Relaxed structures from a DFT study of a neutral B atom on In's site in clean InN(0001)-2×2 with In adatoms

They can include metastable forms and reference structures, such as a clean host or a free molecule. Learned potentials proposed many of the starting structures, and made any amorphous part.

A slab (B4F9H9In62N60, net moment 3 μB), relaxed in r2SCAN+rVV10 with the first 45 atoms held:
144
Lattice="12.2549 0 0 -6.1275 10.6131 0 0 0 30" pbc="T T F"
F 0.753 0.077 6
F 2.754 1.078 6
F 8.748 2.382 6
F 6.88 3.615 6
F 8.882 4.616 6
F 2.62 5.92 6
F 0.753 7.153 6
F 2.754 8.154 6
F -3.507 9.457 6
B 2.042 0 6.457
B 8.17 3.538 6.457
B 2.042 7.075 6.457
H 8.17 0 6.987
H -1.021 1.769 6.987
H 5.106 1.769 6.987
H 2.042 3.538 6.987
H -1.021 5.307 6.987
H 5.106 5.307 6.987
H -4.085 7.075 6.987
H -1.021 8.844 6.987
H 5.106 8.844 6.987
N 2.042 0 7.997
N 8.17 0 7.997
N -1.021 1.769 7.997
N 5.106 1.769 7.997
N 2.042 3.538 7.997
N 8.17 3.538 7.997
N -1.021 5.307 7.997
N 5.106 5.307 7.997
N -4.085 7.075 7.997
N 2.042 7.075 7.997
N -1.021 8.844 7.997
N 5.106 8.844 7.997
In 4.085 0 8.685
In 10.213 0 8.685
In 1.021 1.769 8.685
In 7.149 1.769 8.685
In -2.042 3.538 8.685
In 4.085 3.538 8.685
In 1.021 5.307 8.685
In 7.149 5.307 8.685
In -2.043 7.075 8.685
In 4.085 7.075 8.685
In -5.106 8.844 8.685
In 1.021 8.844 8.685
N 1.022 1.776 10.85
N 7.154 1.76 10.834
N 4.081 3.545 10.824
N 7.141 5.309 10.85
N -2.037 7.082 10.839
N 1.014 8.856 10.85
N -2.037 10.604 10.834
N 4.077 10.612 10.839
N -2.041 3.538 10.85
N 1.021 5.29 10.85
N 4.099 7.068 10.85
N 7.148 8.843 10.85
In 2.053 0.005 11.543
In -1.019 1.769 11.546
In 5.107 1.768 11.494
In 8.161 3.531 11.543
In -1.02 5.306 11.55
In 2.042 7.076 11.52
In 8.169 7.073 11.546
In 5.107 8.843 11.55
In 8.16 0.005 11.569
In 2.052 3.532 11.569
In 5.106 5.295 11.569
In -1.021 8.856 11.569
N 5.106 1.771 13.609
N 2.075 0.016 13.719
N 8.142 0.02 13.737
N 11.232 1.767 13.703
N 2.077 3.522 13.736
N 8.14 3.518 13.72
N -1.021 5.308 13.711
N 5.103 5.27 13.736
N -4.082 7.076 13.703
N 2.043 7.075 13.686
N 5.105 8.846 13.711
N -1.024 8.879 13.737
In 10.196 0.002 14.389
In 4.124 0.073 14.436
In 1.011 1.766 14.408
In 7.067 1.772 14.436
In 4.127 3.465 14.443
In 10.193 3.535 14.379
In 1.034 5.296 14.38
In 7.157 5.314 14.409
In -2.036 7.091 14.388
In 4.088 7.06 14.38
In 1.029 8.831 14.409
In -5.094 8.86 14.379
N 10.13 0.005 16.544
N 10.129 3.532 16.537
N 1.068 5.238 16.538
N 4.12 7.001 16.538
N -2.006 7.148 16.543
N -5.061 8.913 16.537
N 4.303 0.378 16.615
N 0.984 1.767 16.59
N 6.712 1.768 16.614
N 4.303 3.159 16.619
N 7.167 5.336 16.591
N 1.039 8.81 16.591
In 2.158 0.056 17.187
In 8.06 0.069 17.185
B 5.108 1.771 17.159
In 11.159 1.77 17.235
In 2.156 3.478 17.184
In 8.063 3.467 17.187
In 5.099 5.179 17.186
In -1.02 5.306 17.224
In 2.081 7.01 17.238
In -4.049 7.14 17.234
In 5.107 8.843 17.224
In -1.029 8.973 17.186
N 5.109 1.769 18.721
N -1.02 5.306 19.321
N 5.106 8.844 19.321
N 8.157 0.026 19.38
N 11.161 1.77 19.419
N 2.071 3.539 19.379
N 8.16 3.51 19.384
N 5.088 5.281 19.384
N 2.08 7.012 19.421
N -4.049 7.138 19.416
N -1.039 8.869 19.383
N -4.056 10.609 19.383
In 0.978 1.766 19.769
In 7.17 5.342 19.767
In 1.041 8.805 19.769
In 4.16 0.132 19.875
In 6.997 1.768 19.877
In 4.159 3.404 19.878
In 10.184 3.551 20.239
In 1.026 5.272 20.235
In -2.018 7.093 20.24
In 4.113 7.056 20.239
In -5.103 8.873 20.244
In 4.055 10.6 20.231
In -1.013 5.31 22.2
In 5.102 8.855 22.2
In 5.092 1.772 22.316

A slab (B4F9H9In62N60), relaxed in r2SCAN+rVV10 with the first 45 atoms held:
144
Lattice="12.2549 0 0 -6.1275 10.6131 0 0 0 30" pbc="T T F"
F 0.753 0.077 6
F 2.754 1.078 6
F 8.748 2.382 6
F 6.88 3.615 6
F 8.882 4.616 6
F 2.62 5.92 6
F 0.753 7.153 6
F 2.754 8.154 6
F -3.507 9.457 6
B 2.042 0 6.457
B 8.17 3.538 6.457
B 2.042 7.075 6.457
H 8.17 0 6.987
H -1.021 1.769 6.987
H 5.106 1.769 6.987
H 2.042 3.538 6.987
H -1.021 5.307 6.987
H 5.106 5.307 6.987
H -4.085 7.075 6.987
H -1.021 8.844 6.987
H 5.106 8.844 6.987
N 2.042 0 7.997
N 8.17 0 7.997
N -1.021 1.769 7.997
N 5.106 1.769 7.997
N 2.042 3.538 7.997
N 8.17 3.538 7.997
N -1.021 5.307 7.997
N 5.106 5.307 7.997
N -4.085 7.075 7.997
N 2.042 7.075 7.997
N -1.021 8.844 7.997
N 5.106 8.844 7.997
In 4.085 0 8.685
In 10.213 0 8.685
In 1.021 1.769 8.685
In 7.149 1.769 8.685
In -2.042 3.538 8.685
In 4.085 3.538 8.685
In 1.021 5.307 8.685
In 7.149 5.307 8.685
In -2.043 7.075 8.685
In 4.085 7.075 8.685
In -5.106 8.844 8.685
In 1.021 8.844 8.685
N 10.21 0.007 10.838
N 1.012 1.77 10.829
N 4.091 3.541 10.823
N 1.016 5.306 10.833
N 7.136 5.317 10.845
N -2.043 7.071 10.839
N 1.022 8.847 10.845
N 7.151 8.838 10.849
N 4.092 0.003 10.854
N 7.14 1.759 10.85
N -2.031 3.538 10.854
N 4.089 7.067 10.855
In 2.036 0.012 11.539
In 2.04 3.535 11.501
In 8.165 3.542 11.523
In 2.035 7.069 11.547
In -1.015 8.843 11.549
In 5.106 8.844 11.538
In -1.008 1.77 11.565
In 5.099 1.78 11.56
In -1.008 5.306 11.56
In 5.104 5.298 11.573
In 8.167 7.07 11.56
In 2.038 10.609 11.56
N 2.039 3.531 13.617
N 2.027 0.038 13.712
N -0.983 1.774 13.73
N 5.08 1.804 13.722
N 8.155 3.55 13.689
N -0.982 5.303 13.723
N 5.09 5.277 13.74
N 2.024 7.049 13.723
N 8.168 7.066 13.724
N -1.006 8.837 13.707
N 5.107 8.851 13.692
N 2.036 10.607 13.724
In 10.221 0.009 14.387
In 7.131 1.778 14.381
In 4 3.539 14.448
In 10.202 3.542 14.355
In 1.065 5.237 14.441
In 7.133 5.303 14.439
In -2.029 7.063 14.39
In 4.084 7.082 14.368
In 1.03 8.827 14.439
In -5.102 8.861 14.378
In -2.04 10.61 14.355
In 1.063 1.837 14.467
N 10.251 0.056 16.543
N 7.067 1.787 16.54
N 10.188 3.547 16.503
N -1.988 7.015 16.546
N 4.093 7.094 16.514
N -5.079 8.908 16.537
N -2.026 10.599 16.503
N 3.636 3.545 16.617
N 1.25 4.923 16.614
N 7.074 5.305 16.633
N 1.056 8.779 16.633
N 1.237 2.145 16.664
In 8.184 0.049 17.226
In 2.076 0.096 17.175
In -0.957 1.848 17.174
In 4.976 1.826 17.196
In 8.17 3.511 17.229
B 2.062 3.572 17.154
In -0.907 5.222 17.197
In 4.944 5.259 17.212
In 2.079 6.911 17.214
In -4.054 7.115 17.226
In -1.046 8.833 17.227
In 5.114 8.858 17.232
N 2.077 3.601 18.754
N 5.1 1.775 19.303
N -1.015 5.305 19.303
N 5.111 8.853 19.335
N 2.058 0.019 19.352
N 8.189 0.063 19.423
N -1.014 1.793 19.351
N 8.191 3.528 19.412
N 5.045 5.316 19.39
N 2.079 7.028 19.391
N -4.043 7.126 19.423
N -1.042 8.86 19.411
In 1.087 1.885 19.577
In 7.125 5.33 19.73
In 1.051 8.837 19.731
In 3.935 3.539 19.971
In 1.095 5.179 19.972
In 4.058 0.001 20.203
In 10.251 0.04 20.191
In 7.119 1.809 20.222
In -2.031 3.515 20.204
In -1.996 7.071 20.219
In -5.093 8.899 20.193
In 4.087 7.081 20.274
In 4.973 1.879 22.121
In -0.866 5.249 22.122
In 5.125 8.879 22.193

A slab (B4F9H9In62N60, net moment 1 μB), relaxed in r2SCAN+rVV10 with the first 45 atoms held:
144
Lattice="12.2549 0 0 -6.1275 10.6131 0 0 0 30" pbc="T T F"
F 0.753 0.077 6
F 2.754 1.078 6
F 8.748 2.382 6
F 6.88 3.615 6
F 8.882 4.616 6
F 2.62 5.92 6
F 0.753 7.153 6
F 2.754 8.154 6
F -3.507 9.457 6
B 2.042 0 6.457
B 8.17 3.538 6.457
B 2.042 7.075 6.457
H 8.17 0 6.987
H -1.021 1.769 6.987
H 5.106 1.769 6.987
H 2.042 3.538 6.987
H -1.021 5.307 6.987
H 5.106 5.307 6.987
H -4.085 7.075 6.987
H -1.021 8.844 6.987
H 5.106 8.844 6.987
N 2.042 0 7.997
N 8.17 0 7.997
N -1.021 1.769 7.997
N 5.106 1.769 7.997
N 2.042 3.538 7.997
N 8.17 3.538 7.997
N -1.021 5.307 7.997
N 5.106 5.307 7.997
N -4.085 7.075 7.997
N 2.042 7.075 7.997
N -1.021 8.844 7.997
N 5.106 8.844 7.997
In 4.085 0 8.685
In 10.213 0 8.685
In 1.021 1.769 8.685
In 7.149 1.769 8.685
In -2.042 3.538 8.685
In 4.085 3.538 8.685
In 1.021 5.307 8.685
In 7.149 5.307 8.685
In -2.043 7.075 8.685
In 4.085 7.075 8.685
In -5.106 8.844 8.685
In 1.021 8.844 8.685
N 10.21 0.007 10.839
N 1.012 1.77 10.829
N 4.091 3.541 10.823
N 1.015 5.305 10.833
N 7.136 5.317 10.846
N -2.042 7.071 10.84
N -5.104 8.838 10.849
N 1.022 8.847 10.846
N 4.092 0.003 10.854
N 7.14 1.76 10.851
N -2.031 3.538 10.854
N 4.089 7.067 10.854
In 2.036 0.012 11.538
In 2.04 3.535 11.501
In 8.165 3.542 11.523
In 2.035 7.068 11.546
In -1.015 8.843 11.549
In 5.106 8.843 11.536
In -1.009 1.77 11.564
In 5.099 1.78 11.56
In -1.008 5.306 11.561
In 5.103 5.297 11.572
In 8.168 7.07 11.559
In 2.037 10.61 11.559
N 2.04 3.531 13.618
N 2.028 0.038 13.711
N -0.984 1.774 13.729
N 5.08 1.804 13.723
N 8.155 3.55 13.691
N -0.981 5.303 13.724
N 5.09 5.277 13.74
N 2.024 7.049 13.723
N 8.17 7.066 13.724
N -1.006 8.837 13.709
N 5.106 8.85 13.689
N 2.035 10.607 13.724
In 10.221 0.008 14.383
In 7.131 1.778 14.382
In 4 3.539 14.447
In 10.202 3.542 14.356
In 1.066 5.237 14.44
In 7.132 5.304 14.439
In -2.029 7.063 14.39
In 4.085 7.082 14.369
In 1.031 8.827 14.438
In -5.103 8.86 14.374
In -2.04 10.61 14.356
In 1.062 1.835 14.464
N 10.25 0.055 16.538
N 7.066 1.79 16.542
N 10.19 3.548 16.506
N -1.985 7.014 16.548
N 4.094 7.095 16.515
N -5.08 8.907 16.531
N -2.026 10.601 16.506
N 3.636 3.544 16.619
N 1.25 4.921 16.615
N 7.072 5.308 16.634
N 1.059 8.779 16.634
N 1.235 2.141 16.661
In 2.073 0.091 17.172
In 8.188 0.051 17.224
In -0.96 1.842 17.171
In 4.975 1.828 17.197
In 8.169 3.515 17.224
B 2.06 3.567 17.151
In -0.905 5.223 17.197
In 4.944 5.261 17.213
In 2.082 6.912 17.216
In -4.053 7.119 17.224
In -1.042 8.834 17.222
In 5.115 8.86 17.237
N 2.07 3.589 18.748
N 5.095 1.786 19.315
N -1.002 5.306 19.315
N 5.111 8.854 19.332
N 2.049 0.008 19.352
N 8.185 0.072 19.417
N -1.02 1.782 19.351
N 8.197 3.54 19.41
N 5.044 5.316 19.396
N 2.079 7.028 19.398
N -4.034 7.127 19.417
N -1.035 8.87 19.409
In 1.08 1.873 19.572
In 7.126 5.341 19.727
In 1.06 8.843 19.728
In 3.924 3.547 19.96
In 1.106 5.172 19.961
In 4.046 0.006 20.178
In 10.241 0.029 20.221
In 7.129 1.822 20.213
In -2.02 3.509 20.18
In -1.99 7.086 20.212
In -5.098 8.884 20.225
In 4.095 7.094 20.282
In 5.002 1.834 22.133
In -0.916 5.249 22.136
In 5.137 8.896 22.208

A slab (B4F9H9In62N60), relaxed in r2SCAN+rVV10 with the first 45 atoms held:
144
Lattice="12.2549 0 0 -6.1275 10.6131 0 0 0 30" pbc="T T F"
F 0.753 0.077 6
F 2.754 1.078 6
F 8.748 2.382 6
F 6.88 3.615 6
F 8.882 4.616 6
F 2.62 5.92 6
F 0.753 7.153 6
F 2.754 8.154 6
F -3.507 9.457 6
B 2.042 0 6.457
B 8.17 3.538 6.457
B 2.042 7.075 6.457
H 8.17 0 6.987
H -1.021 1.769 6.987
H 5.106 1.769 6.987
H 2.042 3.538 6.987
H -1.021 5.307 6.987
H 5.106 5.307 6.987
H -4.085 7.075 6.987
H -1.021 8.844 6.987
H 5.106 8.844 6.987
N 2.042 0 7.997
N 8.17 0 7.997
N -1.021 1.769 7.997
N 5.106 1.769 7.997
N 2.042 3.538 7.997
N 8.17 3.538 7.997
N -1.021 5.307 7.997
N 5.106 5.307 7.997
N -4.085 7.075 7.997
N 2.042 7.075 7.997
N -1.021 8.844 7.997
N 5.106 8.844 7.997
In 4.085 0 8.685
In 10.213 0 8.685
In 1.021 1.769 8.685
In 7.149 1.769 8.685
In -2.042 3.538 8.685
In 4.085 3.538 8.685
In 1.021 5.307 8.685
In 7.149 5.307 8.685
In -2.043 7.075 8.685
In 4.085 7.075 8.685
In -5.106 8.844 8.685
In 1.021 8.844 8.685
N 10.211 0.002 10.837
N -2.03 3.535 10.838
N 4.084 3.539 10.786
N -2.044 7.078 10.837
N 7.145 8.832 10.838
N 1.013 8.857 10.833
N 4.107 0.04 10.859
N 1.046 1.809 10.854
N 7.104 1.769 10.859
N 1.048 5.266 10.858
N 7.101 5.305 10.854
N 4.107 7.032 10.858
In 2.041 0.002 11.502
In 8.153 0.014 11.541
In -0.995 1.772 11.541
In 8.168 3.54 11.501
In -0.999 5.303 11.531
In 2.04 7.08 11.498
In 8.154 7.054 11.541
In 5.099 8.824 11.532
In -1.026 8.865 11.542
In 5.066 1.839 11.621
In 2.123 3.533 11.628
In 5.07 5.235 11.628
N 8.119 0.058 13.695
N -0.934 1.776 13.695
N 8.183 3.544 13.654
N -0.944 5.3 13.68
N 8.12 7.004 13.695
N 2.027 7.102 13.65
N 5.074 8.774 13.681
N -1.046 8.917 13.696
N -4.098 10.605 13.655
N 4.883 2.156 13.805
N 2.488 3.532 13.815
N 4.89 4.919 13.815
In 10.212 -0.001 14.339
In 4.065 0.133 14.336
In 7.044 1.852 14.337
In -2.025 3.539 14.336
In 1.143 5.263 14.328
In 4.062 6.948 14.327
In -2.041 7.075 14.339
In 7.139 8.829 14.338
In 1.145 1.815 14.381
B 4.087 3.534 14.369
In 7.049 5.222 14.381
In 1.012 8.861 14.388
N 4.09 3.529 16.003
N 4.078 0.012 16.474
N 7.141 1.78 16.476
N -2.031 3.537 16.48
N 1.036 5.307 16.465
N -2.039 7.073 16.484
N 4.076 7.061 16.464
N 7.143 8.833 16.484
N 4.084 10.609 16.484
N 1.039 1.769 16.551
N 7.144 5.29 16.552
N 1.018 8.851 16.562
In 2.146 3.567 17.044
In 5.033 5.231 17.04
In 5.066 1.836 17.065
In 8.178 0.042 17.181
In 11.214 1.766 17.172
In 8.203 3.502 17.184
In -1 5.302 17.174
In -4.071 7.091 17.175
In 2.056 7.051 17.184
In 5.096 8.823 17.171
In -1.062 8.858 17.178
In -4.072 10.57 17.18
N 5.088 1.8 19.18
N 2.107 3.594 19.236
N 5.037 5.279 19.228
N -1.021 5.308 19.275
N 5.104 8.845 19.277
N 8.193 0.043 19.37
N 11.21 1.779 19.357
N 8.191 3.513 19.36
N -4.075 7.103 19.368
N 2.056 7.058 19.358
N -1.066 8.849 19.363
N -4.074 10.591 19.357
In 1.047 1.813 19.665
In 7.109 5.303 19.666
In 1.017 8.855 19.736
In 4.091 0.032 20.138
In 7.113 1.784 20.133
In 1.038 5.291 20.134
In 4.096 7.04 20.136
In 10.232 0.006 20.169
In -2.045 3.541 20.202
In 4.086 3.549 20.159
In -2.04 7.066 20.176
In -5.111 8.857 20.168
In 5.079 1.788 22.111
In -0.969 5.292 22.14
In 5.067 8.781 22.135

A slab (B4F9H9In62N60, net moment 1 μB), relaxed in r2SCAN+rVV10 with the first 45 atoms held:
144
Lattice="12.2549 0 0 -6.1275 10.6131 0 0 0 30" pbc="T T F"
F 0.753 0.077 6
F 2.754 1.078 6
F 8.748 2.382 6
F 6.88 3.615 6
F 8.882 4.616 6
F 2.62 5.92 6
F 0.753 7.153 6
F 2.754 8.154 6
F -3.507 9.457 6
B 2.042 0 6.457
B 8.17 3.538 6.457
B 2.042 7.075 6.457
H 8.17 0 6.987
H -1.021 1.769 6.987
H 5.106 1.769 6.987
H 2.042 3.538 6.987
H -1.021 5.307 6.987
H 5.106 5.307 6.987
H -4.085 7.075 6.987
H -1.021 8.844 6.987
H 5.106 8.844 6.987
N 2.042 0 7.997
N 8.17 0 7.997
N -1.021 1.769 7.997
N 5.106 1.769 7.997
N 2.042 3.538 7.997
N 8.17 3.538 7.997
N -1.021 5.307 7.997
N 5.106 5.307 7.997
N -4.085 7.075 7.997
N 2.042 7.075 7.997
N -1.021 8.844 7.997
N 5.106 8.844 7.997
In 4.085 0 8.685
In 10.213 0 8.685
In 1.021 1.769 8.685
In 7.149 1.769 8.685
In -2.042 3.538 8.685
In 4.085 3.538 8.685
In 1.021 5.307 8.685
In 7.149 5.307 8.685
In -2.043 7.075 8.685
In 4.085 7.075 8.685
In -5.106 8.844 8.685
In 1.021 8.844 8.685
N 10.211 0.001 10.839
N -2.03 3.535 10.839
N 4.085 3.54 10.786
N -2.045 7.078 10.838
N 7.144 8.832 10.84
N 1.013 8.857 10.833
N 4.106 0.039 10.861
N 1.047 1.808 10.856
N 7.104 1.769 10.859
N 1.049 5.266 10.858
N 7.102 5.306 10.855
N 4.107 7.033 10.861
In 2.04 0.001 11.503
In 8.153 0.013 11.541
In -0.995 1.772 11.54
In 8.168 3.54 11.498
In -0.999 5.304 11.527
In 2.039 7.081 11.497
In 8.153 7.055 11.543
In 5.099 8.824 11.535
In -1.025 8.865 11.54
In 5.066 1.839 11.617
In 2.123 3.534 11.625
In 5.071 5.235 11.626
N 8.118 0.057 13.697
N -0.934 1.777 13.697
N 8.183 3.543 13.653
N -0.943 5.302 13.677
N 8.119 7.005 13.702
N 2.026 7.103 13.651
N 5.074 8.774 13.69
N -1.044 8.917 13.696
N -4.098 10.602 13.661
N 4.882 2.157 13.803
N 2.49 3.533 13.814
N 4.891 4.917 13.816
In 10.209 0.002 14.335
In 4.068 0.134 14.33
In 7.042 1.852 14.332
In -2.025 3.542 14.328
In 1.142 5.263 14.323
In 4.06 6.943 14.321
In -2.039 7.075 14.334
In 7.139 8.829 14.345
In 1.147 1.818 14.372
B 4.088 3.529 14.365
In 7.049 5.22 14.377
In 1.012 8.86 14.388
N 4.092 3.523 16.002
N 4.081 0.012 16.471
N 1.043 1.773 16.549
N 7.139 1.777 16.473
N -2.029 3.541 16.473
N 1.033 5.307 16.461
N -2.038 7.072 16.481
N 4.071 7.052 16.464
N 7.139 8.832 16.507
N 4.081 10.612 16.489
N 7.146 5.281 16.556
N 1.015 8.847 16.57
In 2.149 3.572 17.034
In 5.035 5.222 17.03
In 5.068 1.835 17.07
In 5.079 8.817 17.143
In 8.17 0.041 17.174
In 11.219 1.776 17.154
In 8.209 3.492 17.18
In -1 5.303 17.177
In 2.051 7.046 17.184
In -4.065 7.076 17.161
In -1.068 8.857 17.181
In -4.064 10.583 17.164
N 5.091 1.788 19.185
N 2.112 3.604 19.224
N 5.044 5.258 19.22
N -1.035 1.795 19.346
N -1.028 5.316 19.277
N 5.067 8.831 19.285
N 8.195 0.036 19.371
N 8.201 3.497 19.356
N -4.081 7.091 19.37
N 2.057 7.053 19.364
N -1.076 8.848 19.364
N -4.076 10.602 19.359
In 1.054 1.832 19.658
In 7.113 5.276 19.655
In 1.005 8.848 19.725
In 7.12 8.855 19.998
In 10.238 0.037 20.106
In 1.028 5.284 20.143
In 4.092 6.987 20.124
In 4.097 0.032 20.164
In 7.115 1.778 20.154
In 4.082 3.528 20.164
In -2.043 3.555 20.212
In -2.038 7.067 20.215
In 5.1 1.799 22.129
In 4.954 8.789 22.139
In -0.959 5.297 22.158

A slab (B4F9H9In62N60), relaxed in r2SCAN+rVV10 with the first 45 atoms held:
144
Lattice="12.2549 0 0 -6.1275 10.6131 0 0 0 30" pbc="T T F"
F 0.753 0.077 6
F 2.754 1.078 6
F 8.748 2.382 6
F 6.88 3.615 6
F 8.882 4.616 6
F 2.62 5.92 6
F 0.753 7.153 6
F 2.754 8.154 6
F -3.507 9.457 6
B 2.042 0 6.457
B 8.17 3.538 6.457
B 2.042 7.075 6.457
H 8.17 0 6.987
H -1.021 1.769 6.987
H 5.106 1.769 6.987
H 2.042 3.538 6.987
H -1.021 5.307 6.987
H 5.106 5.307 6.987
H -4.085 7.075 6.987
H -1.021 8.844 6.987
H 5.106 8.844 6.987
N 2.042 0 7.997
N 8.17 0 7.997
N -1.021 1.769 7.997
N 5.106 1.769 7.997
N 2.042 3.538 7.997
N 8.17 3.538 7.997
N -1.021 5.307 7.997
N 5.106 5.307 7.997
N -4.085 7.075 7.997
N 2.042 7.075 7.997
N -1.021 8.844 7.997
N 5.106 8.844 7.997
In 4.085 0 8.685
In 10.213 0 8.685
In 1.021 1.769 8.685
In 7.149 1.769 8.685
In -2.042 3.538 8.685
In 4.085 3.538 8.685
In 1.021 5.307 8.685
In 7.149 5.307 8.685
In -2.043 7.075 8.685
In 4.085 7.075 8.685
In -5.106 8.844 8.685
In 1.021 8.844 8.685
N 10.237 0.031 10.847
N 1.016 1.778 10.792
N 7.152 1.76 10.839
N 4.045 3.532 10.847
N 7.144 5.314 10.845
N -2.046 7.082 10.829
N 4.091 7.069 10.839
N 1.016 8.852 10.845
N 4.053 0.006 10.86
N -2.009 3.505 10.859
N 1.033 5.261 10.858
N -5.095 8.874 10.859
In 5.109 1.769 11.519
In 8.188 3.539 11.518
In -1.022 5.307 11.519
In 5.098 5.291 11.543
In 2.032 7.06 11.518
In 8.159 7.09 11.544
In 5.105 8.842 11.519
In -1.029 8.861 11.544
In 2.06 10.612 11.543
In 2.002 0.07 11.597
In -0.941 1.769 11.622
In 2.002 3.468 11.622
N 8.246 0.002 13.699
N 5.124 1.772 13.662
N 8.243 3.538 13.682
N 5.067 5.242 13.699
N -1.032 5.327 13.661
N 2.005 7.013 13.682
N -4.12 7.141 13.699
N 5.095 8.831 13.662
N -1.06 8.908 13.699
N 1.819 0.389 13.797
N -0.576 1.77 13.81
N 1.82 3.153 13.809
In 10.335 0.049 14.343
In 3.979 0.084 14.335
In 7.17 1.773 14.341
In -1.924 3.492 14.335
In 3.981 3.457 14.342
In 1.002 5.181 14.334
In 4.071 7.059 14.34
In -5.125 8.978 14.335
B 1.021 1.768 14.359
In 7.15 5.305 14.387
In -2.053 7.094 14.35
In 1.023 8.843 14.387
N 1.022 1.768 16.01
N 4.075 0.015 16.478
N 10.23 0.002 16.485
N 7.157 1.77 16.489
N -2.027 3.538 16.477
N 4.075 3.523 16.483
N 1.012 5.292 16.477
N -2.047 7.083 16.496
N 4.079 7.068 16.488
N -5.115 8.861 16.479
N 7.149 5.306 16.57
N 1.021 8.844 16.57
In 2.005 0.065 17.037
In -0.946 1.771 17.035
In 2.004 3.475 17.037
In 8.205 0.034 17.182
In 5.117 1.769 17.181
In 8.206 3.505 17.184
In -1.026 5.315 17.182
In 5.059 5.293 17.181
In 2.052 7.027 17.184
In -4.076 7.124 17.183
In 5.1 8.834 17.179
In -1.068 8.861 17.183
N 2.039 0.011 19.234
N -1.011 1.773 19.233
N 2.039 3.534 19.234
N 5.122 1.769 19.286
N -1.029 5.321 19.287
N 5.098 8.831 19.286
N 8.194 0.037 19.374
N 8.193 3.504 19.374
N 5.064 5.306 19.371
N 2.061 7.038 19.373
N -4.068 7.116 19.375
N -1.063 8.848 19.373
In 7.148 5.308 19.726
In 1.021 8.845 19.726
In 1.023 1.773 19.794
In 4.044 0.012 20.124
In 10.247 0.032 20.111
In -2.012 3.509 20.124
In 4.045 3.527 20.119
In 1.031 5.267 20.126
In -5.097 8.891 20.117
In 7.147 1.771 20.21
In -2.042 7.075 20.206
In 4.084 7.075 20.21
In 5.049 1.77 22.138
In -0.995 5.261 22.139
In 5.128 8.886 22.137

A slab (B4F9H9In62N60, net moment 1 μB), relaxed in r2SCAN+rVV10 with the first 45 atoms held:
144
Lattice="12.2549 0 0 -6.1275 10.6131 0 0 0 30" pbc="T T F"
F 0.753 0.077 6
F 2.754 1.078 6
F 8.748 2.382 6
F 6.88 3.615 6
F 8.882 4.616 6
F 2.62 5.92 6
F 0.753 7.153 6
F 2.754 8.154 6
F -3.507 9.457 6
B 2.042 0 6.457
B 8.17 3.538 6.457
B 2.042 7.075 6.457
H 8.17 0 6.987
H -1.021 1.769 6.987
H 5.106 1.769 6.987
H 2.042 3.538 6.987
H -1.021 5.307 6.987
H 5.106 5.307 6.987
H -4.085 7.075 6.987
H -1.021 8.844 6.987
H 5.106 8.844 6.987
N 2.042 0 7.997
N 8.17 0 7.997
N -1.021 1.769 7.997
N 5.106 1.769 7.997
N 2.042 3.538 7.997
N 8.17 3.538 7.997
N -1.021 5.307 7.997
N 5.106 5.307 7.997
N -4.085 7.075 7.997
N 2.042 7.075 7.997
N -1.021 8.844 7.997
N 5.106 8.844 7.997
In 4.085 0 8.685
In 10.213 0 8.685
In 1.021 1.769 8.685
In 7.149 1.769 8.685
In -2.042 3.538 8.685
In 4.085 3.538 8.685
In 1.021 5.307 8.685
In 7.149 5.307 8.685
In -2.043 7.075 8.685
In 4.085 7.075 8.685
In -5.106 8.844 8.685
In 1.021 8.844 8.685
N 10.238 0.031 10.849
N 1.015 1.777 10.793
N 7.153 1.759 10.84
N 4.046 3.532 10.847
N 7.145 5.315 10.845
N -2.047 7.082 10.829
N 4.091 7.071 10.841
N 1.016 8.853 10.845
N 4.052 0.006 10.86
N -2.009 3.504 10.859
N 1.033 5.261 10.858
N -5.096 8.874 10.861
In 5.109 1.768 11.516
In 8.188 3.538 11.516
In -1.022 5.308 11.516
In 5.099 5.29 11.541
In 2.032 7.061 11.515
In 8.159 7.091 11.546
In 5.106 8.844 11.524
In -1.029 8.861 11.542
In 2.061 10.611 11.546
In 2.001 0.07 11.598
In -0.941 1.769 11.623
In 2.001 3.468 11.619
N 8.248 0.002 13.704
N 5.125 1.772 13.658
N 8.243 3.538 13.681
N 5.068 5.24 13.697
N -1.033 5.327 13.658
N 2.003 7.012 13.68
N -4.121 7.143 13.704
N 5.097 8.833 13.671
N -1.06 8.908 13.698
N 1.819 0.389 13.801
N -0.576 1.77 13.813
N 1.819 3.151 13.806
In 3.982 0.084 14.331
In 10.335 0.053 14.35
In 7.168 1.774 14.339
In -1.925 3.495 14.331
In 3.98 3.455 14.338
In 1.001 5.179 14.33
In -2.051 7.093 14.348
In 4.069 7.055 14.332
In -5.122 8.979 14.341
B 1.023 1.771 14.357
In 7.149 5.303 14.384
In 1.021 8.841 14.385
N 1.027 1.777 16.012
N 4.076 0.016 16.473
N 10.231 0.005 16.503
N 7.154 1.771 16.487
N -2.026 3.539 16.473
N 4.077 3.522 16.476
N 1.011 5.293 16.47
N -2.046 7.081 16.494
N 4.074 7.06 16.481
N -5.112 8.863 16.496
N 7.15 5.301 16.57
N 1.016 8.843 16.57
In 2.012 0.079 17.03
In -0.937 1.784 17.028
In 2.012 3.487 17.041
In 8.192 0.033 17.171
In 5.114 1.77 17.187
In 8.211 3.499 17.187
In -1.024 5.313 17.187
In 5.059 5.287 17.178
In 2.048 7.025 17.18
In -4.071 7.112 17.172
In 5.093 8.82 17.154
In -1.075 8.862 17.185
N 2.053 0.041 19.237
N -0.992 1.8 19.236
N 2.056 3.563 19.235
N 5.126 1.767 19.284
N -1.032 5.322 19.285
N 5.091 8.816 19.291
N 8.195 0.033 19.377
N 8.196 3.495 19.373
N 5.068 5.308 19.364
N 2.061 7.043 19.365
N -4.071 7.114 19.378
N -1.072 8.846 19.373
In 7.149 5.294 19.721
In 1.009 8.839 19.721
In 1.044 1.81 19.804
In 10.263 0.045 19.976
In -5.093 8.912 19.983
In 4.059 3.528 20.146
In 1.025 5.279 20.147
In 4.066 0.015 20.164
In 7.137 1.771 20.222
In -2.021 3.529 20.166
In 4.063 7.039 20.227
In -2.036 7.066 20.22
In 5.118 8.867 22.134
In 5.04 1.796 22.156
In -0.968 5.261 22.155
